First-principles data

wurtzite GaN alloyed with In at 8.33% of the cation sites, (0001) thin film under +1% biaxial strain, one quasirandom Ga<sub>44</sub>In<sub>4</sub>N<sub>48</sub> supercell, monodomain state by DFT-PBEsol (remark: not checked against measurements) → C<sub>11</sub> 312 GPa, C<sub>12</sub> 112 GPa, C<sub>13</sub> 89 GPa, C<sub>33</sub> 343 GPa, C<sub>44</sub> 88 GPa
clean Si(001)-(2×1), reaction SiCl2(g) → SiCl2* (addition to dangling bonds; the Si atom bridges the two sites) at neighbouring atoms of two dimers in one row (bare Ge and bare Ge), 2.36 nm² simulation cell by rev-vdW-DF2//r2SCAN+rVV10 (remark: not checked against measurements; a state with two lone dangling bonds may have a lower, spin-polarized form) → reaction energy ΔE, separated reactants → product -1.74 eV
cubic SrTiO<sub>3</sub>, oxygen-site hydrogen by DD-RSH-CAM (remark: this method missed its lab check on levels) → zero-phonon line energy E<sub>ZPL</sub> for capture of a hole by the defect with charge 0 3.94 eV, Franck-Condon shift d<sub>FC</sub> for capture of a hole by a center of charge 0 0.70 eV, ⟨ħω⟩ (h⁺ capture, initial q = 0) 97 meV, lower bound on the HR factor for hole capture at charge 0 7.2, classical NMP hole-capture barrier (initial charge state 0) 3.76 eV, emission maximum assuming radiative hole capture by a center of charge 0 3.24 eV
Sc-doped anatase TiO<sub>2</sub> with 2 Sc substituting for Ti and 1 oxygen vacancy per 24 formula units, lowest-energy configuration found, zero stress, space group Pmm2 by r2SCAN+rVV10 (remark: not checked against measurements) → fraction of O character at the top of the valence band 0.96, titanium character of the conduction-band-edge states 0.97
gas-phase reaction MoF5(OiPr) → MoF5 + OiPr by ωB97M-V//PBE0-D3(BJ) (remark: not checked against measurements; unsure, as CCSD(T) disagrees) → bond-breaking enthalpy at 298 K 255.8 kJ mol⁻¹, free energy change ΔG for the reaction at 298 K, 1 bar 198 kJ mol⁻¹, free energy change ΔG for the reaction at 500 K, 1 bar 157 kJ mol⁻¹, free energy change ΔG for the reaction at 700 K, 1 bar 116 kJ mol⁻¹
NH* → H* + N* on Al-terminated Al<sub>3</sub>Ti(110) by optB88-vdW//rev-vdW-DF2 (remark: not checked against measurements) → reaction energy with each species adsorbed separately 0.37 eV
gaseous InCl2, name: indium dichloride by ωB97X-D3(BJ) → Hirshfeld charge on In 0.52 e, Hirshfeld charge on each Cl atom -0.26 e, Hirshfeld spin density on In 0.68, Hirshfeld spin density on each chlorine atom 0.16
monoclinic HfO2(010) between Pt(111) electrodes, Hf atom (bonded to 6 O at 2.00 to 2.23 Å; 3.0 Å into the monoclinic HfO2(010) from the electrode's outer plane) in a stack by r2SCAN ΔSCF (remark: atoms' shifts narrowly missed their lab check; one small model of the interface; the shift's zero is unsure by a few tenths of an eV; the frozen core made Hf's shifts 21% too large in test molecules) → ΔE<sub>B</sub>(Hf 4f) relative to the m-HfO<sub>2</sub>(010) average taken 3–5.5 Å from the metal electrode -0.32 eV
Si, diffusion of the In<sub>Si</sub>-V<sub>Si</sub> complex, path: the lowest for long-range travel, charge 0 by DFT-r2SCAN (remark: this method missed its lab check) → lowest principal component of the activation elastic dipole tensor, transition state minus the orientation average of the ground state (positive if the crystal expands) -9.5 eV, intermediate principal value of the saddle-point elastic dipole tensor relative to the orientation-averaged ground state (positive = expansive) -1.8 eV, largest principal value of the saddle-point elastic dipole tensor relative to the orientationally averaged ground-state dipole tensor (positive for lattice expansion) 11.8 eV
180° domain wall on the (010) plane of Pca2_1 HfO<sub>2</sub>, tetragonal pattern preserved, polar layers shifted by one half of the cell, strained -3% biaxially across the polar axis by DFT-r2SCAN (remark: not checked against measurements) → domain wall energy density 464 mJ/m², areal energy barrier for the whole domain wall to move by one step, oxygen not leaving its cation tetrahedron 108.0 mJ/m², ΔP across the wall (O staying in its cation tetrahedron) 124.2 μC/cm²
a single Cl adatom on bare cubic TaN(100), distorted by transition-state theory on rev-vdW-DF2 (remark: the same calculation in r2SCAN+rVV10 missed its lab check on barriers; the saddle is unconfirmed; a soft, vacancy-free slab, unlike the real crystal) → surface-diffusion hop rate per path, second-lowest-barrier direction, 25 °C 9200 s⁻¹, surface-diffusion hop rate per path, second-lowest-barrier direction, 100 °C 450000 s⁻¹, surface-diffusion hop rate per path, second-lowest-barrier direction, 250 °C 3.8e+07 s⁻¹, surface-diffusion hop rate per path, second-lowest-barrier direction, 400 °C 4.4e+08 s⁻¹
the reaction CH2C(C)CH* → CH2C(C)C* + H* on Ru(0001) by rev-vdW-DF2 (remark: not checked against measurements) → reaction energy with each species adsorbed separately 0.20 eV
reactant-side complex on the gas-phase pathway from HfCl<sub>4</sub> + Si(NH<sub>2</sub>)(OSiH<sub>3</sub>)<sub>3</sub> to Hf(NHSi(OSiH<sub>3</sub>)<sub>3</sub>)Cl<sub>3</sub> + HCl, singlet; second reactant: a molecular model of an amino group on oxide; surface modeled: silicon oxynitride by ωB97X-D3(BJ) → Hf–Cl distance (bond broken in the reaction) 2.42 Å, MBO(Hf–Cl) for the bond broken during the reaction 0.94, H–N distance (bond broken in the reaction) 1.01 Å, MBO(H–N) for the bond broken during the reaction 0.90, Hf-N internuclear distance for the bond formed in going from reactants to products 2.37 Å, MBO(Hf–N) for the bond formed during the reaction 0.45
bare Rh(111) surface, C atom (in CH3; bonded to 3 H, and to 2 Rh of the surface) of reacted SiMe3Cl (split into C2H6Si (on Rh), CH3 (on Rh) and Cl (on Rh)), adsorbed at an areal density of 1.01/nm² by RPBE ΔSCF on r2SCAN+rVV10 geometries (remark: not checked against measurements; other products may be lower) → ΔBE(C 1s) vs. C bonded to 3 H and Si in Me3SiCl(g) after adding Φ of the adsorbate-free surface -1.24 eV
a C dangling bond (backed by three Si) near the interface of SiO2 on the polar faces of 4H-SiC, 0.8 Å into the 4H-SiC from interface 2, the C face, (000-1), of 4H-SiC against SiO2, total charge 0, reaction: C-H → bare C + H on a nearby anion by HISS (remark: one path at one site in one model; the same calculation in HSE06 missed its lab check) → forward reaction barrier 2.86 eV, barrier height for the reverse reaction 0.42 eV, energy of reaction (final minus initial state) 2.44 eV
gas-phase reaction TiHF3 → TiF2 + HF by r2SCAN-D4//PBE0-D3(BJ) (remark: not checked against measurements) → ΔH<sub>rxn</sub> at 298 K 318.8 kJ mol⁻¹
InGaZnO4 in P2/m, vacancy of In, Ga and Zn ordered in rows, charge -1, spin 1, on the In site with 6 O at a mean 2.19 Å, about C2h symmetry, nucleus: Ga with 5 O at 1.87 to 2.17 Å, 4.8 Å from the atom with the most spin, mean of 4 alike by DD-PBE0 on HSE06 geometries (remark: this charge is never the stable one) → ⁶⁹Ga quadrupolar coupling constant C<sub>Q</sub> 8.52 MHz, ∫(ρ↑ − ρ↓) dV over the atom's Voronoi cell 0.000 electrons
interstitial H in amorphous In-Zn oxide (In:Zn = 1:3), 153-atom sample no. 1 by DD-PBE0 (remark: a learned potential made the glass; the activation energy is too high, to judge by measurements) → macroscopic migration barrier, highest saddle on the easiest long-range path minus deepest-site energy, q = +1 1.22 eV
an isolated pair of neutral Rb and I atoms, lowest electronic state found, relative to the separate atoms by scalar-relativistic Hartree-Fock (remark: not checked against measurements) → interatomic potential at 0.3 Å 11418.6 eV, interatomic potential at 0.35 Å 7829.7 eV, interatomic potential at 0.4 Å 5404.2 eV, interatomic potential at 0.45 Å 3847.4 eV, interatomic potential at 0.5 Å 2837.3 eV, interatomic potential at 0.6 Å 1658.9 eV
gaseous Ta(NEt)Br3, name: tribromo(ethylimido)tantalum by B2GP-PLYP-D3(BJ)//ωB97X-D3(BJ) (remark: not checked against measurements) → vertical ionisation energy (VIE) 9.72 eV, adiabatic ionisation energy 9.21 eV, electron affinity (vertical) 0.80 eV, adiabatic electron affinity (AEA) 1.17 eV, anion VDE 1.59 eV
an adlayer of NH3 on Co/Si-terminated CoSi2(110), 1.21 nm² cell by RPBE//rev-vdW-DF2 (remark: not checked against measurements; at best metastable in rev-vdW-DF2; a forced packing, past saturation; the program warned about an electronic state) → E<sub>ads</sub> per adsorbate at 7.4 nm⁻² (average, negative = bound) 0.32 eV
NbBe2 in Fd-3m, r2SCAN structure by PBEsol + Boltzmann transport with a constant relaxation time (remark: the same calculation in r2SCAN missed its lab check on Hall coefficients for a constant mean free path) → low-field ordinary Hall constant at 295 K (positive if hole-like) -2.64 ×10⁻¹⁰ m³/C
HfF<sub>4</sub> in the amorphous phase, top Hf atom (originally bonded to 6 F) carrying 4 hfac (the surface has 4 F fewer), in-plane supercell area: 1.39 nm2 by r2SCAN+rVV10 (remark: a state may be metastable; crowded by its periodic images; one site of one small amorphous model) → QTAIM charge of the Hf atom 2.84 e, total Bader charge of the ligands -2.74 e, outward relaxation of the Hf atom 2.83 Å, shortest bond length between the Hf atom and the surface 2.20 Å, remaining back-bond count of the Hf atom to the surface 1
a 2-atom Pt cluster on a free monolayer of MoS2, with one top S in 16 missing, unreacted with the surface by rev-vdW-DF2 (remark: the same calculation in r2SCAN+rVV10 missed its lab check; only one of the forms has an atom in the vacancy; a much lower form may have been missed; the flat form isn't level) → energy of the heaped or upright form less the flat-lying form 3.21 eV